Compound	Symmetry	System	Theory	Remark	Result
RbLiCrO4	P31c, No. 159	hydrogen substituting for oxygen (5-fold site), substituted fraction x = 1/24	r2SCAN+rVV10	-	net spin moment of the cell 1 μB; largest spin moment on one atom 0.780 μB
Co8Ni2Pt	C2/m, No. 12	-	PET-OMat-S (machine-learned potential)	-	bulk modulus 160 GPa
(100) TlAsSe3 surface	P2_1, No. 4	film 19.1 angstroms in thickness	LDA	-	electron affinity 4.1 eV
Hf3Ge2	P4/mbm, No. 127	gold substituting for hafnium (6-fold site), substituted fraction x = 1/18	r2SCAN	-	density of states within about 0.4 eV of the Fermi level 0.536 states/eV per atom
PdCo2Ta4Se12	-	neutral Ta-on-Co antisite in a sheet, 38-atom cell	PBEsol	doubtful: the moment doesn't fit the electron count, so bands are partly filled on this k-mesh	net spin moment of the cell 0.667 μB; largest spin moment on one atom 0.152 μB
Au3Ag12In	P4/mmm	neutral In-on-Ag antisite (site 4 of 5), 32-atom cell	r2SCAN	-	mean outward shift of the defect site's first shell of neighbours 0.021 Å; largest shift of a host atom 0.050 Å
InGa3Al3Sb7	P1, No. 1	neutral vacant aluminum site (site 3 of 3), 28-site supercell, all Δμ = 0 relative to the elemental phases	AM05	doubtful: it includes the strain energy of another functional's geometry	formation energy 2.1 eV
Fe5Co4Ge	C2/m	(100) surface, 5.7 Å film	PBEsol	-	density of states within about 0.2 eV of the Fermi level 0.943 states/eV per atom; spin polarisation near the Fermi level -54.51 %; largest spin moment on one atom 2.932 μB